Formula; Symmetry; System; experiment; Functional; Remark; Result
β-LiErO2; -; -; -; r²SCAN; with a line 99% as strong at 396 cm⁻¹; strongest Raman line between 120 and 400 cm⁻¹ 185 cm⁻¹
HoIn3; Pm-3m; (221) surface; -; r²SCAN; -; work function 3.92 eV
Fe13Ga3; Amm2; -; -; r²SCAN; -; volume 12.1 Å³ per atom
RbLiMoO4; Cc; -; -; HSE; -; calculated least direct gap 6.16 eV
K2ZnS2 (110); No. 72; -; -; r²SCAN; -; surface energy 0.30 J/m²
TiTa2C2; No. 15; -; -; r²SCAN; -; net moment 0.00 μB per atom
MnPtTeO6; No. 163; gap: HSE06, wavelength: 589, thickness: 200; -; r²SCAN+U; -; calculated Kane energy of the transition across the least direct gap 0.00 eV
ZnSnSbP; Cc; -; -; HSE; -; calculated band gap 0.78 eV
Mg3TeSe2; No. 36; -; -; r²SCAN; -; "shear modulus 16 GPa; Young's modulus 43 GPa"
BaSi6N8; Imm2; -; -; Boltzmann equation in r²SCAN; -; "share of the lattice thermal conductivity that is tunnelling between modes at 300 K by the Boltzmann equation in r2SCAN 1.38 %; mean width of the phonons, as a share of their frequency, in r2SCAN at 300 K 0.5 %; mean lattice thermal conductivity at 300 K by the Boltzmann equation in r2SCAN 22.22 W/(m K)"
Pt5Ag7; No. 164; -; -; r²SCAN+rVV10; -; net moment 0.00 μB per atom
Ba2SrMoO6; No. 14; bands: hse06, direction: fastest, kelvin: 300, field: 100, length: 50; -; ensemble Monte Carlo (on r²SCAN's valleys corrected by HSE06); with couplings borrowed from higher states; "maximum drift velocity of electrons 0.87 10⁷ cm/s; field at which electrons reach 90% of their maximum velocity 640 kV/cm; fall of the electrons' velocity between the field of its maximum and twice that field 8 %; drift velocity of electrons at 100 kV/cm 0.31 10⁷ cm/s; mean energy of electrons at 100 kV/cm 0.052 eV; mean velocity of electrons over their first 50 nm at 100 kV/cm 0.29 10⁷ cm/s"
Sc3Mg8; R-3m; -; -; r²SCAN+rVV10; -; calculated band gap 0.00 eV
CrSnAsO6; No. 102; -; -; r²SCAN+U; -; "largest atomic moment 2.43 μB; magnetisation 0.00 T; lead of parallel spins over the best other order -1 meV per magnetic atom"
CaNiF6; No. 148; -; -; r²SCAN; -; "shear modulus 19 GPa; Young's modulus 46 GPa"
hexagonal TaB2; -; -; -; r²SCAN; -; net moment 0.00 μB per atom
MgHgS2; No. 122; -; -; HSEsol; -; "electronic permittivity 5.29; lowest optical vibration at Γ 39 cm⁻¹; highest vibration at Γ, with the longitudinal shift 396 cm⁻¹"
LiBa4Ag3; No. 25; -; -; r²SCAN; -; phonon-limited resistivity at 300 K along the best direction in r2SCAN, with any correction for spin-orbit coupling 38.29 μΩ cm
anatase TiO2; I41/amd; -; -; r²SCAN; -; net moment 0.00 μB per atom
IrSb; No. 194; -; -; r²SCAN, intrinsic part, bands filled at 300 K; -; "spin Hall conductivity in r2SCAN with the spin along its own flow 551 ħ/e S/cm; spin Hall conductivity in r2SCAN 413 ħ/e S/cm"
NaBi; P4/mmm; -; formation enthalpy = -15.6 kcal/mol (298 K); r²SCAN+rVV10; -; energy of formation -0.40 eV per atom
CuBeGaSe3; Cc; -; -; r²SCAN; -; volume 20.2 Å³ per atom
Ti5NbC3; No. 12; -; -; r²SCAN; -; "shear modulus 119 GPa; Young's modulus 299 GPa"
La4GeTe3; No. 65; -; -; r²SCAN+rVV10; -; "shear modulus 32 GPa; Young's modulus 81 GPa"
Li2Ta4O11; No. 167; -; -; r²SCAN; -; calculated least direct gap 4.13 eV
CaBe2N2; No. 140; -; -; r²SCAN+rVV10; -; "density 2.75 g/cm³; energy above competing phases -91 meV/atom; cohesive energy 5.23 eV/atom"
I-Cu2WSe4; -; -; -; r²SCAN+rVV10; -; lattice thermal conductivity in its best direction at 300 K by the Boltzmann equation in r2SCAN 6.24 W/(m K)
Sc2GeTe4; No. 12; temperature: 300, bands: hse06, carriers: holes, doping: 19; -; AMSET without the carriers' screening of phonons (r²SCAN's bands fitted to HSE06's, with spin-orbit coupling); -; "mobility of holes at 300 K by AMSET 37 cm²/(V s); mobility of holes at 300 K by AMSET along the second-best axis 35 cm²/(V s); share of polar phonons in the pure crystal's scattering of holes at 300 K 98 %; rate at which polar phonons scatter holes in the pure crystal at 300 K 81.9 per ps; mobility with 10¹⁹ holes per cm³ at 300 K by AMSET 34 cm²/(V s); conductivity with 10¹⁹ holes per cm³ at 300 K by AMSET 55 S/cm"
Ho2C2Te; No. 12; temperature: 300, grain: 1; -; Boltzmann equation in r²SCAN; "without scattering by electrons; metallic, and in good metals electrons carry most of the heat; the lattice part leaves out scattering by electrons, so may be too high"; "mean lattice thermal conductivity at 300 K by the Boltzmann equation in r2SCAN 6.70 W/(m K); lattice thermal conductivity in its worst direction at 300 K by the Boltzmann equation in r2SCAN 5.99 W/(m K); ratio of the best direction's lattice thermal conductivity to the worst's at 300 K by the Boltzmann equation in r2SCAN 1.26; mean lattice thermal conductivity in grains of 1 nm at 300 K by the Boltzmann equation in r2SCAN 0.555 W/(m K)"
AgMgInS3; Cm; -; -; r²SCAN+rVV10; -; calculated least direct gap 1.13 eV
ZnTi3N2; No. 194; -; -; phonons alone in r²SCAN, at 300 K; -; mean free path of electrons at 300 K in r2SCAN 5.6 nm
cubic CdO2; Pa-3; -; -; r²SCAN; -; "lattice thermal conductivity along a at 300 K by the Boltzmann equation in r2SCAN 9.78 W/(m K); lattice thermal conductivity along b at 300 K by the Boltzmann equation in r2SCAN 9.78 W/(m K); lattice thermal conductivity along c at 300 K by the Boltzmann equation in r2SCAN 9.78 W/(m K); free path beyond which half of the heat is carried at 300 K by the Boltzmann equation in r2SCAN 48.0 nm; mean lattice thermal conductivity with one isotope of each element at 300 K by the Boltzmann equation in r2SCAN 9.96 W/(m K); share of the heat-carrying phonons' scattering that is by four-phonon collisions at 300 K by the Boltzmann equation in r2SCAN 7.2 %"